[LAK + Boltzmann transport with a constant mean free path] In₄Lu₅Ni₂ (Pbam), r²SCAN geometry, c < a < b setting (remark: the same calculation in r2SCAN missed its lab check; so anisotropic that a polycrystal's value can lie far from the mean): low-field ordinary Hall constant at 295 K for a field applied along the a direction (positive if hole-like) = -1.59 ×10⁻¹⁰ m³/C, ordinary low-field Hall coefficient RH for B ∥ b at 295 K (negative for electrons) = 0.807 ×10⁻¹⁰ m³/C, low-field ordinary Hall coeff. (295 K, B ∥ c, n-type negative) = -12.5 ×10⁻¹⁰ m³/C, direction-averaged ordinary low-field Hall coefficient RH at 295 K (negative for electrons) = -4.44 ×10⁻¹⁰ m³/C